DFT results

Compound	Space group	Functional	Result
C5H3BrOS	P2_1/c	r2SCAN+rVV10 shifted to the HSE06 gap	refractive index at 589 nm (at 28° from a) 1.76; refractive index at 589 nm (at 28° from c) 2.03; refractive index at 589 nm (along b) 2.18
Li2ZrCl6	R-3	r2SCAN+rVV10 shifted to the HSE06 gap	refractive index at 589 nm (across c) 1.90; refractive index at 589 nm (along c) 1.87
Na2SrCeTe4	P2/m	r2SCAN shifted to the HSE06 gap + spin-orbit coupling	refractive index at 589 nm (nearly perpendicular to the ab plane) 2.80; refractive index at 589 nm (along b) 3.03; refractive index at 589 nm (at 7° from a) 3.12
KBiBeF6	P21/m	r2SCAN shifted to the HSE06 gap	refractive index at 589 nm (perpendicular to the ab plane) 1.58; refractive index at 589 nm (along a) 1.59; refractive index at 589 nm (along b) 1.60
AgSnSbS4	Imma	r2SCAN shifted to the HSE06 gap	refractive index at 589 nm (along a) 3.06; refractive index at 589 nm (along b) 3.33; refractive index at 589 nm (along c) 3.05
NaCO2Br	C2/m	r2SCAN shifted to the HSE06 gap	refractive index at 589 nm (along b) 1.50; refractive index at 589 nm (at 54° from c) 1.51; refractive index at 589 nm (at 30° from a) 1.70
C4H8N2O6U	C2/c	r2SCAN+rVV10 shifted to the HSE06 gap	refractive index at 589 nm (along b) 1.72; refractive index at 589 nm (at 50° from a) 1.80; refractive index at 589 nm (at 36° from c) 1.93
Cs5BrF4	C2/m	r2SCAN+rVV10 shifted to the HSE06 gap	refractive index at 589 nm (along b) 1.59; refractive index at 589 nm (at 42° from a) 1.60; refractive index at 589 nm (at 13° from c) 1.60
C12H18O2S	P-1	r2SCAN+rVV10 shifted to the HSE06 gap	refractive index at 589 nm (at 50° from a) 1.65; refractive index at 589 nm (at 38° from b) 1.69; refractive index at 589 nm (at 43° from c) 1.79
Sr3SbAs	P2_1/c	r2SCAN+rVV10 shifted to the HSE06 gap	refractive index at 589 nm (nearly perpendicular to the ab plane) 3.74; refractive index at 589 nm (along b) 3.85; refractive index at 589 nm (at 7° from a) 4.02
alphaII-VO(PO4)	-	r2SCAN+rVV10 shifted to the HSE06 gap	refractive index at 589 nm (across c) 2.17; refractive index at 589 nm (along c) 2.06
RbPd2O3	R-3m	r2SCAN shifted to the HSE06 gap	refractive index at 589 nm (across c) 2.77; refractive index at 589 nm (along c) 2.08